{"formula": "C12H9CdN3O4", "sg": "P-1", "xc": "r2SCAN+rVV10", "nearest neighbours (C–H) [Å]": 1.08, "nearest neighbours (C–O) [Å]": 1.25, "nearest neighbours (C–N) [Å]": 1.33, "nearest neighbours (N–N) [Å]": 1.33, "nearest neighbours (Cd–O) [Å]": 2.25}
{"formula": "Sn2In3IrSc3", "sg": "P-62m, hexagonal", "xc": "DFT-r2SCAN", "nearest neighbours (Ir–In) [Å]": 2.76, "nearest neighbours (Sc–Ir) [Å]": 2.81, "nearest neighbours (In–Sn) [Å]": 2.86}
{"formula": "ZnCoLa2Te", "sg": "P4/mmm, tetragonal", "xc": "r2SCAN+rVV10", "nearest neighbours (Co–Zn) [Å]": 2.32, "nearest neighbours (La–Co) [Å]": 2.60, "nearest neighbours (La–Te) [Å]": 3.48}
{"formula": "PtNi2P", "sg": "Cmcm, orthorhombic", "xc": "DFT-r2SCAN", "nearest neighbours (Ni–P) [Å]": 2.24, "nearest neighbours (Pt–P) [Å]": 2.38}
{"formula": "SnNi2Hf2Ge", "sg": "Pm, monoclinic", "xc": "DFT-r2SCAN", "nearest neighbours (Hf–Ni) [Å]": 2.48, "nearest neighbours (Ni–Ge) [Å]": 2.50, "nearest neighbours (Ni–Sn) [Å]": 2.57}
{"formula": "In8Mg2Ca", "sg": "C2/m, monoclinic", "xc": "DFT-r2SCAN", "nearest neighbours (Mg–In) [Å]": 3.11, "nearest neighbours (In–In) [Å]": 3.17, "nearest neighbours (Ca–In) [Å]": 3.34}
{"formula": "6H-Ru2LuBa3O9", "xc": "DFT-r2SCAN", "nearest neighbours (Ru–O) [Å]": 1.94, "nearest neighbours (Lu–O) [Å]": 2.17, "nearest neighbours (Ba–O) [Å]": 2.86}
{"formula": "SbSe", "sg": "C2/m, monoclinic", "xc": "r2SCAN+rVV10", "nearest neighbours (Sb–Se) [Å]": 2.65}
{"formula": "GaPt3Ba3", "sg": "C2/m, monoclinic", "xc": "DFT-r2SCAN", "nearest neighbours (Pt–Ga) [Å]": 2.49, "nearest neighbours (Pt–Pt) [Å]": 2.87, "nearest neighbours (Ba–Pt) [Å]": 3.15}
{"formula": "C10H13Cl3CoN4", "sg": "Cc", "xc": "r2SCAN+rVV10", "nearest neighbours (N–H) [Å]": 1.01, "nearest neighbours (C–H) [Å]": 1.08, "nearest neighbours (C–N) [Å]": 1.33, "nearest neighbours (Co–N) [Å]": 2.01, "nearest neighbours (H–Cl) [Å]": 2.18, "nearest neighbours (Co–Cl) [Å]": 2.25}
{"formula": "CdKCsH4", "sg": "Cmcm, orthorhombic", "xc": "DFT-r2SCAN", "nearest neighbours (Cd–H) [Å]": 1.82, "nearest neighbours (K–H) [Å]": 2.72, "nearest neighbours (Cs–H) [Å]": 3.02}
{"formula": "Al9Ni4Y11", "sg": "Cmmm, orthorhombic", "xc": "DFT-r2SCAN", "nearest neighbours (Y–Ni) [Å]": 2.70, "nearest neighbours (Ni–Al) [Å]": 2.78, "nearest neighbours (Y–Al) [Å]": 3.06}